Calculated properties

| Crystal | System | Theory | Remark | Net spin on all the Ni atoms [electrons] | Net spin on all the O atoms [electrons] | Net spin on all the Sr atoms [electrons] | Net spin on all the Ti atoms [electrons] |
|---|---|---|---|---|---|---|---|
| antiferrodistortive SrTiO3 | point defect Ni(Ti), charge -2, spin 1, about C4h symmetry | DD-PBE0 on HSE06 geometries | some of the distortion may be the host's own | 1.70 | 0.24 | -0.01 | 0.07 |